Simulation summary

orthorhombic SrHfS₃ (space group No. 26) was studied in DFT-r2SCAN, where its electron mass (along a) equals 0.22 m_e, its electron mass (along b) equals 0.45 m_e and its electron mass (along c) equals 0.47 m_e.
Within DFT-r2SCAN, HfRhPt (space group P63/mmc) is found to have a states at the Fermi level per eV per atom of its element (Hf 5d) of 0.64, a states at the Fermi level per eV per atom of its element (Rh 4d) of 0.41 and a states at the Fermi level per eV per atom of its element (Pt 5d) of 0.21.
Within r2SCAN+rVV10, monoclinic Bi₂ZnSe₄ (space group No. 12) is found to have a gap slope with pressure of -49.6 meV/GPa, a theoretical gap slope with log volume of 1.80 eV, a theoretical least direct gap slope with log volume of 2.15 eV and a hydrostatic bulk modulus of 36.2 GPa.
monoclinic CdSn₂O₂Br₂ (space group No. 12) was studied in r2SCAN+rVV10 shifted to the HSE06 gap, where its refractive index at long wavelengths equals 2.25, its electronic permittivity equals 5.04, its refractive index at 589 nm equals 2.37, its birefringence at long wavelengths equals 0.152, its birefringence at 589 nm equals 0.215 and its Abbe number equals 12.
Within DFT-r2SCAN, tetragonal Fe₂Ni₉Ir (space group No. 123) is found to have a resistivity times mean free path along worst axis of 10.9 ×10⁻¹⁶ Ω m² and a spin polarisation of current of 67 %.
monoclinic AmMo(PO₄)₂ (space group No. 12) was studied in DFT-HSE06, where its theoretical band gap equals 1.9 eV.
Within DFT-r2SCAN, tetragonal Sc₂Ir₅InSi₂ (space group No. 127) is found to have a mean Bader basin volume (Sc) of 10.1 Å³, a mean Bader basin volume (Ir) of 21.2 Å³, a mean Bader basin volume (In) of 14.7 Å³ and a mean Bader basin volume (Si) of 8.1 Å³.
orthorhombic PtAuSn₂ (space group No. 59) was studied in DFT-r2SCAN, where its interband ε2 (0.5 eV) equals 59, its interband ε2 (0.75 eV) equals 45, its interband ε2 (1 eV) equals 29, its interband ε2 (1.25 eV) equals 27, its interband ε2 (1.5 eV) equals 27 and its interband ε2 (2 eV) equals 23.
Within DFT-r2SCAN, NbFe4Zn (space group F-43m) is found to have a unscreened plasma energy of free electrons of 3.01 eV, a lowest plasmon of 16.33 eV, a sunlight absorbed by an opaque piece of 39 %, a daylight through a 10 nm film of 18 % and a mean interband ε2 from 800 to 2500 nm of 52.
Within DFT-HSE06, CsBiSeS (space group R3m) is found to have a theoretical band gap of 1.8 eV.
Within DFT-r2SCAN, hexagonal Ti₃Rh₅Pd (space group No. 193) is found to have a permittivity at 633 nm (ε1) of 16 and a permittivity at 633 nm (ε2) of 45.
Within r2SCAN+U, monoclinic SmFeGe₂O₇ (space group No. 14) is found to have a field gradient Vzz (Fe) of 6.20 ×10²¹ V/m² and a field gradient's asymmetry (Fe) of 0.38.
Within DFT-r2SCAN, rhombohedral ZnCN₂ (space group No. 166) is found to have a bulk over shear modulus of 3.69, a longitudinal sound speed of 6.40 km/s, a transverse sound speed of 2.85 km/s, a mean sound speed of 3.22 km/s, a Debye temperature of 437 K and a minimum lattice thermal conductivity of 1.4 W/(m K).
monoclinic Sr₂PtCmO₆ (space group No. 14) was studied in DFT-HSE06, where its theoretical gap of one spin equals 4.06 eV.
monoclinic Na₃ReBr₂Cl₆ (space group No. 12) was studied in DFT-HSE06, where its theoretical least direct gap equals 0.79 eV.
Within DFT-r2SCAN, monoclinic Fr₂LiF₃ (space group No. 12) is found to have a nearest neighbours (Li–F) of 1.87 Å and a nearest neighbours (Fr–F) of 2.98 Å.